{"compound": "ReSeTe", "space_group": "P-3m1", "method": "rVV10", "ρ [g/cc]": 8.986, "average distance from each atom to its closest neighbor [Å]": 2.622, "a-axis length [Å]": 3.568, "c-axis lattice parameter [Å]": 13.17, "mean distance d_avg of the 6 nearest atoms from the Re site [Å]": 2.652}